Within r²SCAN, the (100) surface of L12 Cu3Ag [Pm-3m] (ending in CuAg over 2 Cu) is found to have an electron work function of 4.38 eV.
Within r²SCAN, antiperovskite Mn$_{3}$IrN(100) surface [Pm-3m, cubic] (top layer MnIr, then Mn$_{2}$N) is found to have an electron work function of 4.63 eV.
Within r²SCAN, tetragonal NbP(101) surface [I4$_{1}$md, tetragonal] (top layer a half-occupied layer of P, then P and Nb) is found to have an electron work function of 5.25 eV.
trigonal ordered ScMg$_{0.5}$Zn$_{1.5}$(0001) surface [P-3m1, trigonal] (top layer Mg, then Zn) was studied in r²SCAN, where its electron work function equals 3.42 eV.
orthorhombic TiPd$_{3}$Al(110) surface [Cmcm, orthorhombic] (top layer Pd, then Al) was studied in r²SCAN, where its electron work function equals 4.48 eV.
Within r²SCAN, G-phase Zr$_{6}$Co$_{7}$Al$_{16}$(111) surface (top layer 3 Al, then Co$_{4}$Al$_{2}$) is found to have an electron work function of 4.46 eV.
tetragonal Ta$_{3}$PdCu(101) surface [I4mm, tetragonal] (top layer Cu, then Ta and Ta) was studied in r²SCAN, where its electron work function equals 4.37 eV.
tetragonal YB$_{2}$C$_{2}$(001) surface [P4/mbm, tetragonal] (top layer B$_{2}$C$_{2}$, then Y) was studied in r²SCAN, where its electron work function equals 5.61 eV.
Within r²SCAN, cubic La$_{4}$MgCo(111) surface [F-43m, cubic] (top layer 3 La, then 3 La and La) is found to have an electron work function of 2.96 eV.
monoclinic Ni$_{3}$Te$_{2}$Se$_{4}$(201) surface [C2/m, monoclinic] (top layer a half-occupied layer of Se, then Te) was studied in r²SCAN, where its electron work function equals 5.04 eV.
Within r²SCAN, rhombohedral Zr$_{8}$C$_{5}$N$_{3}$(0001) surface [R-3m, rhombohedral] (top layer a half-occupied layer of Zr, then CN$_{3}$) is found to have an electron work function of 3.53 eV.
Within r²SCAN, the (101) surface of Y4HfN5 [I4] (ending in N over Y and N) is found to have an electron work function of 2.72 eV.